First-principles data

r2SCAN+U predicts that spinel magnesium orthogermanate(310) has a surface energy of 1.86 J/m². r2SCAN+D4 predicts that monoclinic Bi3SbTe6(010) (#8) has a surface energy of 0.52 J/m².